Compound	Symmetry	System	Theory	Remark	Result
(101)-oriented α-cristobalite SiO2 with a single-silanol surface concentration of 4.9 × 10¹⁴ cm⁻²	-	Y atom (bonded to 15 C, and to O of the surface) of intact adsorbed Y(MeCp)3, coverage 0.61 × 10¹⁴ cm⁻²	r2SCAN ΔSCF on r2SCAN+rVV10 geometries	its lab check passed, but had no case like this; its calibration, in a metal, may not carry over; less sure for a transition metal in a compound	yttrium 3d5/2 ionisation energy referred to the adsorbate-free surface's vacuum level after calibration against a single measured line 162.03 eV
fluorinated anatase TiO2(001), with 4.7 terminal F per nm²	-	etch step *TiF + *O + HF(g) + H2O(g) → *TiF-F + *O-H + H2O(g) (HF splitting its H-F bond over TiF and O, with H2O as the proton's relay), 1.28 nm² supercell	ωB97M-V//r2SCAN+rVV10	not checked against measurements; a barrierless path may exist; a higher saddle may lie on the way; the saddle covers only a later part of the step	activation energy referenced to the starting configuration of the path 0.03 eV; transition state energy with respect to the separated reactants -1.21 eV; overall activation barrier including product desorption (maximum energy increase from any state to a subsequent one) 0.68 eV
Al(001)/P4mm-KNbO3(001)/Al(001) junction in short circuit	-	17 cation planes thick, ending in NbO2, fcc Al strained to fit the film, abrupt single-domain model	PBEsol with a finer k-mesh on r2SCAN+rVV10 geometries	the same calculation in HSE06 missed its lab check; sensitive to the k-mesh; carriers spilled into the film in r2SCAN+rVV10, so barriers and fields reflect a pinned band edge, not the interface	electron barrier height for polarization directed away from the interface -0.27 eV; electron SBH at the interface on the head side of the polarization vector -0.26 eV; hole Schottky barrier height with polarization pointing away from the interface 1.82 eV; Schottky barrier for holes Φ_Bp (P toward the contact) 1.81 eV
Cl/γ-TiAl(110) (Al termination)	-	-	optB88-vdW//rev-vdW-DF2	the same calculation in rev-vdW-DF2 missed its lab check	E_ad (negative = bound) -3.61 eV; formation energy relative to HCl(g) and H2(g) -1.41 eV
gas-phase abstraction Ru(PhEt)(chd) + OH → Ru(cyclo[C(CH2CH2)CHCHCHCHCH])(chd) + H2O	-	PhEt: ethylbenzene, chd: 1,3-cyclohexadiene	ωB97X-D3(BJ)	-	reaction entropy ΔS_r (298 K, 1 bar) 10.1 J/(mol K); ΔZPE of reaction -5.6 kJ mol⁻¹
amorphous In-Ga-Zn-O (In:Ga:Zn = 3:1:2)	-	O atom (bonded to 2 In, 1 Ga and 1 Zn at 1.91 to 2.28 Å), undefected host, quenched structure no. 3	LAK on r2SCAN geometries	such values missed their lab check; a learned potential made the glass	¹⁷O NMR quadrupolar coupling parameter C_Q -1.31 MHz
intermediate in the aqueous cleavage of the Ge-Cl bond of Ge(OH)3-Cl by HF2⁻	-	3 further explicit waters, etchant at 1 mol/L, associative path; at this point: adduct	B3LYP-D4/C-PCM	-	internuclear distance of the scissile Ge–Cl bond to the leaving group 2.394 Å; germanium–fluorine distance in the new bond 1.837 Å; new bond–leaving group bond angle 179 °
clean Mo(110) surface	-	C atom (bonded to H and 2 C, and to Mo of the surface; one of 4 alike) of intact adsorbed MgCp2, coverage 0.89 × 10¹⁴ cm⁻²	r2SCAN+rVV10	partly dissociated, with a bond stretched by over 18%	C-H bond distance 1.09 Å; shortest C–C bond length 1.43 Å; longest C-C bond distance 1.48 Å; r(C_ads–Mo_surf) 2.31 Å; height above the topmost non-hydrogen atom of the adsorbate-free surface 2.4 Å
amorphous InGaZnO4 of low density (5.53 g/cm³)	-	O atom (bonded to 2 In, 1 Ga and 1 Zn; 2.55 Å from the defect) at interstitial H (charge -1; as H on metal; nearest metals Ga at 1.6 Å, Zn at 2.0 Å, Ga at 2.6 Å, Zn at 3.1 Å and In at 3.2 Å)	HSE06 on r2SCAN geometries	such values missed their lab check; a learned potential made the glass; usually not the lowest form at this charge	¹⁷O NMR quadrupolar coupling parameter C_Q -2.12 MHz
bare TiN(100) versus amorphous Si3N4 with 4.3 NH2 and 4.3 NH per nm²	-	initial uptake of bis(ethylcyclopentadienyl)ruthenium after the inhibitor hexamethyldisilazane (100 Pa; a full layer wherever it stays), precursor at 10 Pa	transition-state theory on rev-vdW-DF2//r2SCAN+rVV10 (no better than guessing on published processes)	this method missed its lab check on sticking probabilities; first steps on ideal surfaces, not a film's selectivity; one patch of a glass that a learned potential made; the limits are for a further step that takes 1 s or no time; the slab has a lower form; this approach missed its lab check on selectivity; uptake on Si3N4 is rough; uptake on TiN(100) is rough	lower bound on log₁₀(r_TiN(100)/r_Si3N4) at 150 °C 14.8; lower bound on log₁₀(r_TiN(100)/r_Si3N4) at 250 °C 12.1; lower bound on log₁₀(r_TiN(100)/r_Si3N4) at 350 °C 10.2; upper limit of the base-10 logarithm of the uptake rate on TiN(100) relative to Si3N4 at 150 °C 18.7; upper limit of the base-10 logarithm of the uptake rate on TiN(100) relative to Si3N4 at 250 °C 15.2; upper limit of the base-10 logarithm of the uptake rate on TiN(100) relative to Si3N4 at 350 °C 12.9
CoSi	P213, cubic	free-standing [100] nanowire (d = 1.08 nm), wire stoichiometry Co19Si19, 38 atoms in the 1D unit cell	DFT (r2SCAN)	-	fractional coordination loss 1 − ⟨Z⟩/Z_bulk of the ideal cut (neighbors within 2.75 Å) 22 %; proportion of under-coordinated atoms in the unrelaxed, as-cut geometry 63 %
ZnEt2 adsorbed on θ-TaN(0001), with a full layer of NH in the places of the next N	-	associative (non-dissociative) adsorption at 1.12 nm⁻²	rev-vdW-DF2	not checked against measurements; an idealized termination	energy of adsorption, negative when adsorption is favorable -0.52 eV
gas-phase reaction ZrCl3 → ZrCl2 + Cl	-	-	PBE0-D3(BJ)	not checked against measurements; a ground state's spin is unsure	BDE_298 507.2 kJ mol⁻¹; ΔrS(298 K, 1 bar) 133 J/(mol K)
freestanding (001)-oriented monoclinic HfO2 (P21/c) thin film with a thickness of 6 cation layers	-	2 NH3 adsorbed on each surface per 26 Å² cell	r2SCAN+rVV10	not checked against measurements	average surface M–O_3c bond length 2.10 Å; mean Bader charge q_B of μ_3-O at the surface -1.31 e; mean cation–OH bond distance for 2-fold coordinated OH at the surface 2.14 Å; mean net Bader charge of OH bridging 2 cations at the surface -0.71 e
wurtzite GaN doped with 33.3% In on the cation sites	-	(0001) film, in-plane biaxial strain +1%, a single quasi-random Ga32In16N48 configuration, best (lowest) unconstrained path found for reversing P in 48 f.u.	r2SCAN+rVV10	-	volume per cation at the transition state 26.04 Å³; lattice parameter ratio c/a of the transition-state structure 1.631; calculated band gap E_g (at the transition state) 1.14 eV
slab model of the antipolar orthorhombic Pbca Hf0.5Zr0.5O2 (010) surface (free-standing, 8 cation layers)	-	hkl relative to a 10.0 Å × 5.2 Å × 5.1 Å cell, alternating Hf and Zr cation planes, unpassivated	LDA on r2SCAN+rVV10 geometries	not checked against measurements	surface energy (mean of both faces) 1.93 J m⁻²; energy with respect to the bulk monoclinic (P21/c) phase 409.1 meV per cation; bulk energy of the parent phase with respect to monoclinic P21/c bulk 26.8 meV per cation; magnitude of the vacuum potential step across the slab 0.89 eV
Si in place of one Ir atom 4.6 Å below the stepped Ir(211) surface	-	-	BEEF-vdW on rescaled rev-vdW-DF2 geometries	the same calculation in rev-vdW-DF2 missed its lab check on pure metals	E_f(Si_Ir) with respect to solid Si and Ir -0.24 eV
otherwise clean Si(001)-(2×1) with all first-layer atoms being Ge	-	reaction SiCl2* → SiCl* + Cl* (decomposition of an adsorbed fragment; the group's Cl moves to a surface Ge atom that is bonded to its site) bridging neighbouring atoms of two dimers in one row (Ge and Ge), 2.36 nm² supercell	r2SCAN+rVV10	not checked against measurements; the reference surface relaxed to a lower form	E_rxn 0.07 eV
diamond cubic Si	Fd-3m	interstitial Ti, charge +1, 3 unpaired electrons, no free-carrier scattering, 1e20 defects/cm³	HSE06 (partly with r2SCAN force constants) + T-matrix and Boltzmann transport	the same calculation in r2SCAN missed its lab check on dopants that give free carriers; leaves out scattering by the defect's spin or reorientation	lattice thermal conductivity κ_L at 200 K 157 W/m-K; lattice thermal conductivity κ_L at 400 K 78.3 W/m-K; lattice thermal conductivity κ_L at 600 K 53.7 W/m-K
S adatom defect on a suspended 1T-ZrS2 monolayer	-	-	hybrid DFT (HSE06)	such sites, shapes and spins missed their lab check	net spin magnetic moment (q = +2) 0.0 μ_B; net spin magnetic moment (q = +1) 1 μ_B; net spin magnetic moment (q = 0) 0.0 μ_B; net spin magnetic moment (q = -1) 1 μ_B; net spin magnetic moment (q = -2) 0.0 μ_B
an isolated pair of neutral Na and Tc atoms	-	lowest electronic state found, relative to the separate atoms	scalar-relativistic CCSD(T)	not checked against measurements	interaction energy ΔE_int at 0.25 Å 5474.7 eV; interaction energy ΔE_int at 0.3 Å 3563.3 eV; interaction energy ΔE_int at 0.35 Å 2442.8 eV; interaction energy ΔE_int at 0.4 Å 1750.1 eV; interaction energy ΔE_int at 0.45 Å 1286.0 eV; interaction energy ΔE_int at 0.5 Å 944.6 eV
reaction RhH(PF3)4(g) + 2 Al(CH3)2Cl(g) → RhAl(s) + Al(CH3)Cl2(g) + 4 PF3(g) + 2 CH3(g) + CH4(g)	-	-	ωB97M-V with measured sublimation enthalpies and rev-vdW-DF2's formation energy of the solid	this method missed its lab check	change in enthalpy on reaction, ΔH, at 298 K 2.52 eV
Ru5Mg2B4	Pbam, orthorhombic	r2SCAN-relaxed structure, c < a < b	HSE06 + Boltzmann transport with a constant relaxation time	the same calculation in r2SCAN missed its lab check on Hall coefficients for a constant mean free path; a component's sign depends on the scattering that is assumed; so anisotropic that a polycrystal's value can lie far from the mean	ordinary Hall coefficient for B ∥ a and ω_cτ ≪ 1 at 295 K (R_H < 0 for electrons) 4.19 ×10⁻¹⁰ m³/C; low-field ordinary Hall constant at 295 K for a field applied along the b direction (positive if hole-like) 5.12 ×10⁻¹⁰ m³/C; 295 K low-field ordinary Hall coefficient (B along c, electrons negative, holes positive) -0.342 ×10⁻¹⁰ m³/C; low-field ordinary Hall constant at 295 K, averaged over field directions (positive if hole-like) 2.99 ×10⁻¹⁰ m³/C
the third transition state in the aqueous cleavage of the V-O bond of VO(OH)2-OVO(OH)2 (a cluster model of V2O5) by HF2⁻	-	3 further explicit waters, etchant at 1 mol/L, a path on which the metal first binds the new group; at this point: V-O breaks	B3LYP-D4/C-PCM	-	internuclear distance of the scissile V–O bond to the leaving group 2.560 Å; magnitude of the imaginary wavenumber 90 1/cm
wurtzite InN	P63mc, hexagonal	Zn_{In} defect, defect charge of -1	DFT (r2SCAN)	-	smallest eigenvalue of the on-site force-constant matrix of Zn 7.8 eV/Å²; intermediate principal on-site spring constant k_mid of zinc 7.8 eV/Å²; largest eigenvalue of the on-site force-constant matrix of Zn 8.1 eV/Å²
reaction Ni(acac)* → Ni(CH3C(O)CHC(CH2)O)* + H* on Ni/Si-terminated NiSi(010) (axes b < a < c)	-	acac: acetylacetonate	harmonic transition-state theory on rev-vdW-DF2	this method missed its lab check on barriers	200 °C forward rate constant, log10(k/s⁻¹) 6.3; 300 °C forward rate constant, log10(k/s⁻¹) 7.7; 400 °C forward rate constant, log10(k/s⁻¹) 8.6; log10 of the site-normalized backward rate constant in s⁻¹ at unit coverages, 300 °C 2.6
elementary step Al(CH3)BrCl* + * → AlBrCl* + CH3* on Al-terminated Al3Ti(110)	-	-	harmonic transition-state theory on r2SCAN+rVV10//rev-vdW-DF2	the same calculation in rev-vdW-DF2 missed its lab check on barriers	200 °C forward rate constant, log10(k/s⁻¹) 8.7; 300 °C forward rate constant, log10(k/s⁻¹) 9.3; 400 °C forward rate constant, log10(k/s⁻¹) 9.7; log10 of the site-normalized backward rate constant in s⁻¹ at unit coverages, 300 °C 12.2; log10 of the reactive sticking coefficient at 300 °C 0.0
Si2N2O	Cmc21, orthorhombic	nearest-neighbor H_{i}–P_{Si} pair, charge 0, C1 symmetry, atom: the defect's P, with 1 H, 1 O and 3 N as neighbours	DFT (r2SCAN)	-	single-atom spring constant k_max along the stiffest direction with all other atoms clamped 49.3 eV/Å²; intermediate principal value of the onsite force-constant tensor Φ_ii (all other atoms clamped) 41.1 eV/Å²; self-force constant along the softest principal axis with the rest of the lattice frozen 35.4 eV/Å²
gaseous GeCl3(OSiMe3)⁺	-	doublet, cation of: trichloro(trimethylsiloxy)germane	ωB97X-D3(BJ)	-	Hirshfeld charge on Ge 0.52 e; lowest net atomic charge on Cl from Hirshfeld population analysis -0.07 e; maximum Hirshfeld atomic charge q_max(Cl) -0.04 e; Hirshfeld charge on the trimethylsiloxo ligand 0.64 e; unpaired spin population on germanium from Hirshfeld analysis 0.00; unpaired spin population on each chlorine from Hirshfeld analysis 0.00
OH on S's site in free-standing monolayer 1T-SnS2	-	-	rev-vdW-DF2	depends on the cell's size; not checked against measurements	formation energy when neutral (from O2 gas, H2 gas and α-S) -1.81 eV
O vacancy with added N near the amorphous Al2O3/amorphous InGa3Zn2O8 interface	-	at a depth of 4.9 Å in amorphous InGa3Zn2O8 from interface 1	HISS	one site in one model; shallow levels aren't counted; includes a wider rearrangement of the stack	stable charge state q at E_F = E_V (amorphous InGa3Zn2O8) 3 e; most stable charge state when E_F lies at the CBM of a-InGa3Zn2O8 -1 e
aqueous cleavage of the Ge-Ge bond of Ge(GeH3)(OH)2-GeH3 (a cluster model of germanium) by HF with HCl	-	3 additional explicit water molecules, 1 M preassociated etchant, alternative associative pathway, not the lowest path found	r2SCAN-D4/SMD//B3LYP-D4	this method missed its lab check; ωB97M-V's barriers for Ge and SiGe are far above those from measured etch rates	maximum Gibbs energy rise from the reactants or any minimum to a later transition state at 25 °C 136.5 kJ mol⁻¹